NdVSbO in No. 129 | HSE06 (remark: 4f levels left out) | theoretical bandgap energy: 0.18 eV
lanthanum bismuth zirconium sulfide LaBiZrS5 in No. 14, spin polarisation off | r2SCAN+rVV10 | theoretical bandgap energy: 1.99 eV
scandium chromium molybdenum nitride Sc2CrMoN4 in No. 1 | HSE06 | theoretical bandgap energy: 1.42 eV
Sr2RuO5 in Pnma | HSE06 | theoretical bandgap energy: 1.54 eV
K3SrF5 in P21/m | r2SCAN | theoretical bandgap energy: 6.61 eV
Zn2SeS in No. 29 | HSE06 | theoretical bandgap energy: 2.94 eV
W7Se10S12 in No. 1 | G0W0 with spin-orbit coupling | theoretical bandgap energy: 2.03 eV
Be2AlPN4 in I-4 | r2SCAN | theoretical bandgap energy: 4.17 eV
strontium magnesium telluride SrMgTe2 in No. 164 | HSE06 | theoretical bandgap energy: 2.14 eV
copper vanadium oxide CuV4O10 in No. 12 | r2SCAN | theoretical bandgap energy: 0.00 eV
mercury zinc oxide Hg2Zn3O5 in No. 7 | r2SCAN+rVV10 | theoretical bandgap energy: 1.19 eV
CaB2O4 in No. 205 | HSE06 | theoretical bandgap energy: 8.28 eV